Simulation summary

When hexagonal Mg6ZnIn2 [P-62m] is calculated with r2SCAN meta-GGA, the N_3d(E_F) of Zn in states/(eV·Zn atom) is 0.005, the N_5s(E_F) of In in states/(eV·In atom) is 0.076 and the N_5p(E_F) of In in states/(eV·In atom) is 0.72.